DFT results

When a C atom (in a molecule with no bond to the surface; bonded to 3 H and C) of intact adsorbed EtCOOH on amorphous SiO2 with 4.1 OH per nm² (coverage 0.69 per nm²) is calculated with r2SCAN ΔSCF on r2SCAN+rVV10 geometries (remark: not checked against measurements; one small patch, and a learned potential made the glass; the surface is metastable, as it has a lower form), the core-level C 1s binding-energy shift (relative to C bonded to 3 H and C in gaseous EtCOOH) is -0.96 eV, the initial-state part of the C 1s shift (relative to C bonded to 3 H and C in gaseous EtCOOH) is -0.09 eV and the final-state (screening) part of the C 1s shift (relative to C bonded to 3 H and C in gaseous EtCOOH) is -0.87 eV.